Computed values

| crystal | symmetry | case | method | remark | result |
|---|---|---|---|---|---|
| InP | F-43m, No. 216 | shear plane (111), shear direction [11-2], isotropic tension held at 2 GPa, remaining stresses relaxed, with the hydrostatically expanded crystal as the stress and strain reference | DFT-r2SCAN | - | relative volume change at 21% shear strain -1.4 %; relative volume change at 24.5% shear strain -1.9 %; relative volume change at 28% shear strain -2.5 %; relative volume change at 31.5% shear strain -3.2 %; relative volume change at 35% shear strain -4.0 %; relative volume change at 38.5% shear strain -4.9 % |
| C | Fd-3m, No. 227 | shear plane (111), shear direction [11-2], isotropic tension held at 2 GPa, remaining stresses relaxed, with the hydrostatically expanded crystal as the stress and strain reference | DFT-r2SCAN | - | relative volume change at 1.4% shear strain 0.0 %; relative volume change at 3.5% shear strain 0.0 %; relative volume change at 7% shear strain 0.1 %; relative volume change at 10.5% shear strain 0.3 %; relative volume change at 14% shear strain 0.5 %; relative volume change at 17.5% shear strain 0.8 % |
| Rh | Fm-3m, No. 225 | tensile axis ∥ [210], all other σij = 0 | DFT-r2SCAN | - | volumetric strain at a tensile strain of 1% 0.5 %; volumetric strain at a tensile strain of 2.5% 1.2 %; volumetric strain at a tensile strain of 5% 2.3 %; volumetric strain at a tensile strain of 7.5% 3.4 %; volumetric strain at a tensile strain of 8.8% 3.8 %; volumetric strain at a tensile strain of 10% 4.1 % |
| CoSi₂ | Fm-3m, No. 225 | C1 (fluorite) structure, hydrostatic pressure held at 4 GPa, pulled along [100] with the remaining stresses relaxed to that hydrostatic state, stress and strain zeroed after pressurization | DFT-r2SCAN | run without spin, though a magnetic state lies lower at the highest stress | volumetric strain at a tensile strain of 1% 0.2 %; volumetric strain at a tensile strain of 2.5% 0.6 %; volumetric strain at a tensile strain of 5% 1.2 %; volumetric strain at a tensile strain of 7.5% 1.8 %; volumetric strain at a tensile strain of 10% 2.5 %; volumetric strain at a tensile strain of 12.5% 3.1 % |
| Si | Fd-3m, No. 227 | pure shear stress on the (111) plane in the [11-2] direction | DFT-r2SCAN | - | relative volume change at 42% shear strain -6.8 %; relative volume change at 45.5% shear strain -7.9 % |
| Ir | Fm-3m, No. 225 | uniaxial tension along [100] superimposed on a constant hydrostatic pressure of 8 GPa, other stress components relaxed, stress and strain relative to the hydrostatic state | DFT-r2SCAN | past the first instability in r2SCAN | volumetric strain at a tensile strain of 27.5% 13.5 %; volumetric strain at a tensile strain of 30% 14.9 %; volumetric strain at a tensile strain of 32.5% 16.2 % |
| GaAs | F-43m | in tension along [211], other stresses relaxed | DFT-r2SCAN | - | volumetric strain at a tensile strain of 1% 0.6 %; volumetric strain at a tensile strain of 2.5% 1.4 %; volumetric strain at a tensile strain of 5% 2.9 %; volumetric strain at a tensile strain of 7.5% 4.5 %; volumetric strain at a tensile strain of 10% 6.1 %; volumetric strain at a tensile strain of 12.5% 7.8 % |
| Ge | Fd-3m, No. 227 | uniaxial tension along [111] superimposed on a constant hydrostatic pressure of 8 GPa, other stress components relaxed, stress and strain relative to the hydrostatic state | DFT-r2SCAN | - | volumetric strain at a tensile strain of 1% 0.6 %; volumetric strain at a tensile strain of 2.5% 1.5 %; volumetric strain at a tensile strain of 5% 3.1 %; volumetric strain at a tensile strain of 7.5% 4.7 %; volumetric strain at a tensile strain of 10% 6.4 %; volumetric strain at a tensile strain of 12.5% 8.2 % |
| AlN | P63mc | wurtzite structure, in biaxial tension in (11-20), equal strains in the plane, free along its normal | DFT-r2SCAN | - | dilatation (V − V0)/V0 at ε_biaxial = 12% 21.2 %; dilatation (V − V0)/V0 at ε_biaxial = 14% 25.4 %; dilatation (V − V0)/V0 at ε_biaxial = 16% 29.8 %; dilatation (V − V0)/V0 at ε_biaxial = 18% 34.5 %; dilatation (V − V0)/V0 at ε_biaxial = 20% 41.0 % |
| TaN | P-6m2, No. 187 | WC-type, uniaxial strain perpendicular to (11-20), lateral lattice parameters fixed | DFT-r2SCAN | - | volumetric strain at a tensile strain of 1.2% 1.2 %; volumetric strain at a tensile strain of 3% 3.0 %; volumetric strain at a tensile strain of 6% 6.0 %; volumetric strain at a tensile strain of 9% 9.0 %; volumetric strain at a tensile strain of 12% 12.0 %; volumetric strain at a tensile strain of 15% 15.0 % |
| Ru | P63/mmc | in shear on (10-10) along [-12-10], other stresses relaxed | DFT-r2SCAN | - | relative volume change at 1.4% shear strain 0.0 %; relative volume change at 3.5% shear strain 0.1 %; relative volume change at 7% shear strain 0.3 %; relative volume change at 10.5% shear strain 0.7 % |
| AlRu | Pm-3m, No. 221 | tensile axis ∥ [221], all other σij = 0 | DFT-r2SCAN | run without spin, though a magnetic state lies lower at the highest stress | volumetric strain at a tensile strain of 1% 0.5 %; volumetric strain at a tensile strain of 2.5% 1.2 %; volumetric strain at a tensile strain of 5% 2.5 %; volumetric strain at a tensile strain of 7.5% 3.7 %; volumetric strain at a tensile strain of 10% 4.9 %; volumetric strain at a tensile strain of 12.5% 6.1 % |
| Ta | Im-3m, No. 229 | tensile axis ∥ [211], all other σij = 0 | DFT-r2SCAN | - | volumetric strain at a tensile strain of 1% 0.3 %; volumetric strain at a tensile strain of 2.5% 0.8 %; volumetric strain at a tensile strain of 5% 1.6 %; volumetric strain at a tensile strain of 7.5% 2.4 %; volumetric strain at a tensile strain of 8.8% 2.7 %; volumetric strain at a tensile strain of 10% 2.9 % |
| ScAl₃ | Pm-3m, No. 221 | L12, pulled along [110], free to relax laterally and in shear | DFT-r2SCAN | - | volumetric strain at a tensile strain of 1% 0.7 %; volumetric strain at a tensile strain of 2.5% 1.7 %; volumetric strain at a tensile strain of 5% 3.2 %; volumetric strain at a tensile strain of 7.5% 4.5 %; volumetric strain at a tensile strain of 10% 5.5 %; volumetric strain at a tensile strain of 12.5% 6.7 % |
| Ni | Fm-3m, No. 225 | tensile axis ∥ [110], all other σij = 0 | DFT-PBEsol | - | volumetric strain at a tensile strain of 1% 0.5 %; volumetric strain at a tensile strain of 2.5% 1.0 %; volumetric strain at a tensile strain of 5% 1.8 %; volumetric strain at a tensile strain of 6.2% 2.1 %; volumetric strain at a tensile strain of 7.5% 2.3 %; volumetric strain at a tensile strain of 8.5% 2.4 % |
| WC | P-6m2, No. 187 | WC-type phase, stretched in the [10-10] direction under uniaxial stress conditions | DFT-r2SCAN | - | volumetric strain at a tensile strain of 1% 0.6 %; volumetric strain at a tensile strain of 2.5% 1.5 %; volumetric strain at a tensile strain of 5% 3.1 %; volumetric strain at a tensile strain of 7.5% 4.7 %; volumetric strain at a tensile strain of 10% 6.5 %; volumetric strain at a tensile strain of 12.5% 8.3 % |